DFT results

Task: estimate the DFT (r2SCAN) result for IrCu (space group Pmmn).
Answer: mean atomic volume 13 A^3/atom

Q: What does rev-vdW-DF2 give for SnTiHf₂Te₂S₆ (space group Pm, No. 6)?
A: The formation energy from the elements is -1.1 eV per atom.

Task: estimate the MACE-MPA-0 (machine-learned potential) result for SrSe₂ (space group C2/c, No. 15) (remark: doubtful).
Answer: mean atomic volume 29 A^3/atom

Task: estimate the DFT (r2SCAN) result for a neutral vacancy on the N sublattice (site 7 of 8) in Nb₅Ta₂HfN₈ (space group P1, No. 1) (cell size N_atoms = 32).
Answer: avg. 1NN radial relaxation around the defect (+ outward, − inward) -0.005 Å and maximum change in position of a host atom 0.035 Å

Task: estimate the HLE17 result for As substituting for Se (site 2 of 3) in Mg2CdSe3 (space group Cc) (1 in 18).
Answer: cell spin magnetic moment 0.993 Bohr magnetons and maximum local spin moment 0.377 Bohr magnetons

Q: What does optPBE-vdW give for a (101̄1)-oriented surface of hexagonal Fe₃Ge (d_slab = 6.0 Å)?
A: The workfunction is 4.5 eV.

Task: estimate the DFT (PBEsol) result for Mn substituting for V in paramontroseite VO2 (space group Pnma) (1 in 8).
Answer: average DOS within approximately ±0.4 eV of the Fermi level 0.519 states/eV per atom, spin polarisation of the electronic states near the Fermi level 68.54 %, cell spin magnetic moment 9.999 Bohr magnetons and maximum local spin moment 2.860 Bohr magnetons

Task: estimate the DFT (PBEsol) result for Ba5Sn2Bi (space group I4/mcm).
Answer: average DOS within approximately ±0.4 eV of the Fermi level 0.572 states/eV per atom

Q: What does DFT (r2SCAN) give for neutral interstitial O in MoBaSbO₆ (space group P312, No. 149) (supercell size: 27 atoms, reference: pure elements)?
A: The E_form is -0.7 eV.

Task: estimate the DFT (LDA) result for Ga₂PdSr (space group R3̄m, No. 166).
Answer: average DOS within approximately ±0.2 eV of the Fermi level 0.765 states/eV per atom and mean Fermi velocity ⟨v_F⟩ 4.779 10⁵ m/s

Task: estimate the GW (G0W0 from r²SCAN) result for Sc4In2AlN7 (space group C2/m).
Answer: theoretical largest E_g near the Fermi energy 2.012 eV and theoretical gap between the highest occupied and lowest unoccupied levels 2.012 eV

Task: estimate the r²SCAN+rVV10 result for an Au dopant on a Te site (3-fold site) in β-arsenic tritelluride (space group R3̄m, No. 166) (1 of 21 replaced).
Answer: a-axis lattice constant 4.072 Å, cell length c 28.84 Å, mean dopant–neighbour distance over the 3 closest atoms 2.687 Å and ΔV/V (per-atom volumes) -2.292 %

Task: estimate the DFT (PBEsol) result for a (100)-oriented surface of CoCr₈ (space group I4/mmm, No. 139) (d_slab = 8.4 Å) (remark: doubtful).
Answer: workfunction 3.9 eV

Q: What does hybrid DFT (HSE06) give for a neutral Na-on-Rb antisite in ZrNaRb₂OF₅ (space group I4mm, No. 107) (cell size N_atoms = 30)?
A: The theoretical largest E_g near the Fermi energy is 6.612 eV and the theoretical gap between the highest occupied and lowest unoccupied levels is 6.612 eV.

Q: What does DFT (r2SCAN) give for a neutral Ar interstitial in Ba2Sr2Pd (space group P4/mmm) (30-atom cell, from the pure elements)?
A: The E_form is 1.1 eV.

Q: What does DFT (PBEsol) give for Ga₂PdPtCa (space group P4/nmm, No. 129)?
A: The average DOS within approximately ±0.4 eV of the Fermi level is 0.456 states/eV per atom.

Task: estimate the PET-OMat-S (machine-learned potential) result for BiNiLa (space group F4̄3m, No. 216).
Answer: Voigt–Reuss–Hill shear modulus 37.28 GPa, VRH Young's modulus 94.21 GPa, second-order elastic constant C11 151.2 GPa, second-order elastic constant C12 24.03 GPa, second-order elastic constant C44 25.67 GPa and Poisson's ratio from the Hill-averaged bulk and shear moduli 0.264

Task: estimate the hybrid DFT (HSE06) result for a Fe dopant on an Al site (next to 1 C and 3 N) in Al₈C₃N₄ (space group R3̄m, No. 166) (1 of 24 replaced).
Answer: ΔE_sub 2.4 eV

Task: estimate the DFT (r2SCAN) result for Sn₂Sc₃Zr₃ (space group Fmmm, No. 69).
Answer: bulk modulus K 86 GPa

Task: estimate the SevenNet-0 (machine-learned potential) result for Nb₂Zr₂CN₃ (space group R3m, No. 160) (remark: without LO-TO splitting).
Answer: highest-frequency Γ mode without LO–TO splitting 525 1/cm

Task: estimate the DFT (r2SCAN) result for Y3Fe2Ge7 (space group P2/m).
Answer: average DOS within approximately ±0.4 eV of the Fermi level 0.543 states/eV per atom

Q: What does DFT (r2SCAN) give for the (110) surface of CaYAgAl (space group F-43m) (10.2 Å film) (remark: doubtful)?
A: The average DOS within approximately ±0.2 eV of the Fermi level is 0.602 states/eV per atom.

Task: estimate the DFT (r2SCAN) result for a neutral vacancy on the Ni sublattice in Al₂CuNiRu₂ (space group P4mm, No. 99) (cell size N_atoms = 24).
Answer: average DOS within approximately ±0.4 eV of the Fermi level 0.869 states/eV per atom

Task: estimate the DFT (PBEsol) result for a (100)-oriented surface of BiBaLi (space group P4/nmm, No. 129) (d_slab = 10.0 Å).
Answer: theoretical minimum direct energy gap 0.621 eV